Simulation summary

At the PBE+D3(BJ) level, Cu$_{2}$CdGeO$_{4}$ (space group P-3m1, trigonal) (remark: doubtful) shows a mean distance from the Cu site to its 3 nearest neighbours of 2.047 Å.